| compound | space group | system | method | result | experiment |
|---|---|---|---|---|---|
| AgAl3 | P4/mmm, tetragonal | Si_{Al} (next to 4 Ag and 8 Al), doped with 8.33% silicon and biaxially strained by -1% in the (001) plane | DFT-PBE | cell length a 2.860 Å; c-axis lattice parameter 8.106 Å; mean dopant-site bond length (CN = 12) 2.869 Å; per-atom volume change ΔV/V0 0.701 % | - |
| Si5Ge4Sn | Imm2 | - | DFT-r2SCAN | cell length a 3.981 Å; lattice constant b 3.986 Å; c-axis lattice parameter 28.31 Å | - |
| ordered Zr0.2Ti0.8N | I4/m, tetragonal | - | DFT-PBEsol | cell length a 6.772 Å; c-axis lattice parameter 4.297 Å | - |
| InGaZnO4 | R3m, rhombohedral | - | DFT-PBE | cell length a 3.361 Å; c-axis lattice parameter 26.15 Å; density ρ 6.114 g/cm³; mean NN distance 2.012 Å; minimum interatomic distance 1.940 Å | InGaZnO4 (R-3m): density = 6.1 g/cm³ (single crystal, epitaxial film, X-ray reflectivity) |